DFT results

1. Al2AuBaPd in P4/nmm: r2SCAN shear modulus 22.7 GPa, Young's modulus 61.2 GPa, Poisson ratio 0.35, density 7.45 g/cm³, hydrostatic bulk modulus 65.8 GPa, universal anisotropy index 0.98